Calculated properties

When the band of the rock of CH3 bonded to N (mixed with the antisymmetric deformation of CH3 bonded to N; the 2nd highest in wavenumber of 5 such; one mode per cell) at the reacting site after the step O-H* + SiMe2(NMe2)2 → O-SiMe(NMe2)2* + CH4 on (101) surface of α-cristobalite SiO₂ with 4.9 Q³ silanols/nm² (1.6 nm² cell) is calculated with GGA-PBEsol (remark: such values missed their lab check in r2SCAN+rVV10; the product may have lower forms), the harmonic wavenumber is 1236 cm^-1.
When the band of the bend of SiH bonded to four Si (2 modes per cell) at the reacting site after the step PH3(g) → PH2* + H* (at an adatom and the nearest rest atom (bare Si and bare Si)) on clean Si(111)-2×2 with adatoms (1.5 nm² cell) is calculated with r²SCAN+rVV10 (remark: the product may have lower forms), the mean harmonic wavenumber weighted by IR intensity is 574 cm^-1 and the harmonic frequency of the deuterated isotopologue (D replacing H) is 421 cm^-1.
We ran rev-vdW-DF2 on the band of the C-H stretch of CH3 bonded to C (the 3rd highest in wavenumber of 3 such; one mode per cell) at the reacting site after the step Hf(NEtMe)4 → Hf(NEtMe)3* + NEtMe* on pristine β-Si₃N₄(0001) (1.5 nm² cell) (remark: such values missed their lab check in r2SCAN+rVV10; the product may have lower forms) and found that its harmonic wavenumber is 2825 cm^-1.
When a gain peak (mostly the O-H stretch of hydrogen-bonded OH bonded to two Al and Mo; the higher in wavenumber of 2 such) in the infrared difference spectrum (after less before, reacting groups only, field normal to the surface, 20 cm-1 line width) of the step O-H* + MoOCl4 → O-MoOCl3* + HCl on surface-hydroxylated α-Al₂O₃(0001) with bridge-bonded OH at an areal density of 15.3 nm⁻² (1.4 nm² cell) is calculated with r²SCAN+rVV10 (remark: such values missed their lab check in r2SCAN+rVV10; the product may have lower forms), the harmonic wavenumber is 3559 cm^-1.